Calculated properties

monoclinic Ga5AlP6 [Cm, No. 8], biaxially strained by -2% in the (001) plane / DFT-PBEsol (remark: doubtful) / mean electron effective mass: 0.35 m_e
SrSnBr4 [P4/nmm] / r2SCAN+D3(BJ) / mean electron effective mass: 0.58 m_e
orthorhombic BaSrZrSnO6 [Pmmm, No. 47] / DFT-PBE / mean electron effective mass: 0.39 m_e
hexagonal ordered Sn0.5Si0.5O2 [P6_3mc, No. 186], in the unit cell of SiGeO4 / DFT-PBEsol / mean electron effective mass: 0.58 m_e